First-principles data

| Formula | System | Method | Remark | Result |
|---|---|---|---|---|
| HfO2:Y (Pca2₁, 6.25% cation-site substitution, 1.56% of O sites vacant for charge balance) | (111) film, 0% biaxial strain, Hf30Y2O63 SQS cell, single domain, axis 1 = long axis, axis 3 ∥ P (fluorite reference) | DFT (LDA) | not checked against measurements | piezoelectric constant e33 -1.34 C/m²; piezoelectric constant e31 -1.00 C/m²; piezoelectric constant e32 -1.28 C/m²; piezoelectric constant e15 -0.10 C/m²; piezoelectric constant e24 0.69 C/m² |
| Al/Ni-terminated NiAl(110) with adsorbed C2H2 | - | rev-vdW-DF2 | this method missed its lab check | chemisorption or physisorption energy (negative if bound) -2.15 eV; formation energy relative to CH4(g) and H2(g) 2.35 eV |
| rutile TiO2 | (110) film strained 50% of the way to the lattice of MoO2, space group Imma | r²SCAN+rVV10 | not checked against measurements | strain-induced energy change ΔE from the zero-stress state 46.2 meV per formula unit; in-plane stress (σ_xx + σ_yy)/2 (tensile positive) -2.7 GPa; in-plane strain ε_a imposed through the basal lattice constant (tensile > 0) 2.88 %; strain applied to the film plane via the c lattice parameter (tension positive) -2.88 % |
| amorphous Si3N4 with surface densities of 4.3 NH2 and 4.3 NH per nm² | reaction N-H* + HfI4 → N-HfI3* + HI, 1.16 nm² of surface per supercell | r²SCAN+rVV10 | its edge-sharing tetrahedra may be unusually reactive; one patch of a glass that a learned potential made; other bonds change too; the slab has a lower form | length of the new Hf-N bond in the product 2.01 angstrom |
| the transition state of the gas-phase abstraction TiF4 + SiCl3 → TiF3 + SiCl3F | doublet path | ωB97X-D3(BJ) | - | r(Ti–F) for the bond being broken 1.88 angstrom; Mayer bond order (MBO) of the Ti–F bond being broken 0.60; forming Si–F bond length 2.14 angstrom; Mayer bond order between the bond-forming Si and F atoms 0.34 |
| a-GaZnO (Ga:Zn = 5:1) | O atom (bonded to 3 Ga; 3.40 Å from the defect) at interstitial H (charge -1; as H on metal; nearest metals Ga at 1.5 Å, Ga at 2.0 Å, Ga at 3.2 Å, Zn at 3.3 Å and Ga at 3.6 Å) | LAK on r²SCAN geometries | such values missed their lab check; a learned potential made the glass; usually not the lowest form at this charge; includes a lasting rearrangement of the glass | oxygen-17 quadrupolar coupling C_Q 3.65 MHz |
| an O vacancy with added H near the interface of orthorhombic Hf0.5Zr0.5O2(100) on amorphous SiO2 | 0.3 Å into the orthorhombic Hf0.5Zr0.5O2 from interface 1 | HISS | one site in one model; includes a wider rearrangement of the stack; not checked against measurements | dissociation energy for release of a free H atom, defect charge q = -1 in both initial and final states 3.18 eV; binding energy (positive if bound) relative to a free H atom (Fermi level at the CBM of orthorhombic Hf0.5Zr0.5O2) 2.53 eV |
| t-HfO2:Zn (P42/nmc) with 9.38% Zn on the cation sublattice and 4.69% charge-compensating V_O on the O sublattice | stress-free, Hf29Zn3O61 SQS supercell, one configuration | r²SCAN+rVV10 | the tetragonal cell is distorted, and is tetragonal only on average | average Z*_Born(Zn) 2.33 e; average Z*_Born(Hf) 5.15 e; average Z*_Born(O) -2.56 e |